{"formula": "rock-salt MgO", "case": "complex of B incorporated on the Mg sublattice and the H interstitial, charge +2, Cs symmetry, local vibrational mode: the highest of 7, mainly a stretch of O-H", "xc": "DFT-r2SCAN", "fraction of the mode's kinetic energy localized on the defect's H atom": 0.94, "fractional contribution to the kinetic energy of the mode from one oxygen atom located 0.97 Å from the defect hydrogen": 0.06, "angle between ⟨100⟩ and the displacement of the defect H atom [deg]": 14}
{"formula": "Ti segregated to the coincidence interface between Mo(110) and body-centered cubic Ta(110)", "case": "one solute atom per 0.63 nm², matched at 9:8 surface cells, rotated by 19.5°, Ta strained by 1.1% and 1.1%", "xc": "DFT-r2SCAN", "remark": "not checked against measurements; an idealized interface, with no sites tried inside the Ta; an atom of the conductor has entered the other material", "FS segregation energy on the Ta side of the fracture (reference: substitutional solute in bulk Mo, negative = bound) [eV]": 1.28}
{"formula": "the aqueous cleavage of the Si-N bond of Si(NH2)3-N(SiH3)2 (a cluster model of silicon nitride) by HO2⁻ (keeping its O-O bond)", "case": "3 further explicit waters, etchant at 1 mol/L, associative path", "xc": "r2SCAN-D4/SMD//B3LYP-D4", "remark": "this method missed its lab check; ωB97M-V's Si-N barriers are far below those from measured etch rates", "Gibbs free energy barrier at 25 °C (largest rise from the reactants or any preceding minimum) [kJ/mol]": 63.3, "log10 of the Eyring rate constant per bond (s⁻¹) at 25 °C and 1 M etchant": 1.7}
{"formula": "pair of neutral Ni and W atoms in vacuum", "case": "lowest electronic state found, relative to the separate atoms", "xc": "scalar-relativistic r2SCAN", "remark": "not checked against measurements; lacks spin-orbit coupling, which matters here", "interatomic potential at 1.6 Å [eV]": 3.866, "interatomic potential at 1.8 Å [eV]": -0.425, "interatomic potential at 2 Å [eV]": -1.788}
{"formula": "diamond cubic Si", "sg": "Fd3̄m", "case": "Ga-vacancy complex, charge -1, spin 1, about C3v symmetry, nucleus: Si with 4 Si at 2.35 to 2.37 Å, 2.37 Å from the atom with the most spin, mean of 6 alike", "xc": "DD-PBE0 on HSE06 geometries", "remark": "the isotropic part lacks core polarization", "isotropic hyperfine interaction with the ²⁹Si nucleus [MHz]": -8.17, "²⁹Si anisotropic hyperfine parameter b (with A∥ = a + 2b) [MHz]": -2.20}
{"formula": "TiF₄ adsorbed on the Al-terminated Al₃Ti(110) surface", "xc": "optB88-vdW//rev-vdW-DF2", "remark": "the same calculation in rev-vdW-DF2 missed its lab check", "adsorbate binding energy (negative = attractive) [eV]": -2.48, "reaction energy of formation from solid titanium, gaseous HF and gaseous H₂ [eV]": -8.46}
{"formula": "gas-phase dissociative ionization e⁻ + GaMeI2 → GaMeI + I⁺ + 2 e⁻", "xc": "ωB97M-V//ωB97X-D3(BJ)", "remark": "not checked against measurements", "thermochemical onset at 0 K [eV]": 13.32}
{"formula": "non-crystalline In–Ga–Zn oxide with [In]:[Ga]:[Zn] = 1:1:4", "case": "H atom (neighbours Ga at 1.84 Å (which has 3 O), Ga at 1.87 Å (3 O), Zn at 2.01 Å (4 O); nearest O at 2.80 and 2.80 Å) at an O vacancy holding one H (charge +1; as H on metal; the missing O was bonded to 2 Ga and 1 Zn; nearest metals Zn at 1.9 Å, Ga at 1.9 Å, Ga at 1.9 Å, Ga at 3.2 Å and Ga at 3.4 Å)", "xc": "HSE06 on r2SCAN geometries", "remark": "such values missed their lab check, which had only other elements; a learned potential made the glass", "²H C_Q [MHz]": -0.039, "quadrupolar asymmetry parameter η_Q": 0.80}
{"formula": "otherwise H-terminated Si(001)-(2×1)", "case": "reaction Si2H6(g) → SiH3* + SiH3* (dissociative adsorption) at the two atoms of one dimer (bare Ge and bare Ge), 2.36 nm² cell", "xc": "r2SCAN+rVV10", "r(Si-Ge) of the shorter of the two newly formed bonds in the final state [Å]": 2.37, "Si–Ge bond distance in the final state (FS) for the longer of the two new bonds [Å]": 2.37}
{"formula": "ZnInGaO4", "sg": "R3m", "case": "vacancy on O's site, ordered model, (1 Zn + 3 In)-coordinated O site, neutral, 1e20 defects/cm³", "xc": "HSE06 (partly with r2SCAN force constants) + T-matrix and Boltzmann transport", "remark": "the same calculation in r2SCAN missed its lab check; the real, disordered material conducts heat much less well; a lower structure may have been missed; this charge state may not be the stable one", "κ_L (⊥ c, 300 K) [W m-1 K-1]": 19.6, "phonon thermal conductivity parallel to the c-axis at T = 300 K [W m-1 K-1]": 14.0}
{"formula": "cubic HfN", "sg": "Fm3̄m", "case": "W diffusion via vacancies, on Hf's site, paired with a vacancy of Hf, rich limits set by the pure elements or spontaneous vacancies, ignoring other compounds", "xc": "optB86b-vdW on r2SCAN geometries", "remark": "the same calculation in r2SCAN missed its lab check; diffusion in real samples may be far faster", "E_a for diffusion, equilibrium c_v, Hf-rich [eV]": 5.80, "E_a for diffusion, equilibrium c_v, N-rich [eV]": 4.14}
{"formula": "amorphous In-Ga-Zn oxide (In:Ga:Zn = 1:3:6)", "case": "O atom (bonded to 1 In, 1 Ga and 1 Zn; 3.91 Å from the defect) at an O vacancy holding two H (charge +2; as one H on metal and a hydroxyl; the missing O was bonded to 1 In, 1 Ga and 1 Zn; nearest metals Ga at 2.1 Å, Zn at 2.5 Å, In at 2.7 Å, Zn at 3.3 Å and Ga at 3.5 Å)", "xc": "HSE06 on r2SCAN geometries", "remark": "such values missed their lab check; a learned potential made the glass", "¹⁷O NMR quadrupolar coupling parameter C_Q [MHz]": 6.40}
{"formula": "Al in place of one Cu atom 1.0 Å below the Al-terminated θ-CuAl2(001) surface", "xc": "r2SCAN+rVV10 on rescaled rev-vdW-DF2 geometries", "remark": "the same calculation in rev-vdW-DF2 missed its lab check on pure metals; run without spin, though it may be magnetic", "Al-for-Cu substitution energy vs. solid aluminum and copper [eV]": 0.80, "seg. energy (ref. like site at depth 3.5 Å, negative favors this site) [eV]": -0.20}
{"formula": "gas-phase reaction P(NMe2)3 + HF → PF(NMe2)2 + HNMe2", "xc": "CCSD(T)//PBE0-D3(BJ)", "remark": "not checked against measurements; the barrier from the reactants' complex may be much higher", "one-step enthalpic barrier at 298 K, measured from the isolated reactants [kJ/mol]": 72.0}
{"formula": "SnF₄ (001) surface", "case": "ligand transfer F* + Al(CH3)3 → CH3* + AlF(CH3)2, which hands CH3 to a top Sn atom (originally bonded to 6 F), 1.65 nm² cell", "xc": "r2SCAN+rVV10", "remark": "not checked against measurements; its electronic state is in doubt", "adsorption energy before reaction (negative if bound) [eV]": -0.76}
{"formula": "NiSi(111) slab with one Mo atom substituted at the Ni site 4.0 Å below its Ni/Si-terminated surface", "case": "axes b < a < c", "xc": "BEEF-vdW on rescaled rev-vdW-DF2 geometries", "remark": "the same calculation in rev-vdW-DF2 missed its lab check on pure metals", "substitution energy ΔE_sub (Mo source: solid Mo, Ni sink: bulk ferromagnetic Ni) [eV]": 1.30}